According to PBE, NaYCl4 (P2/c) has a K0 of 17 GPa.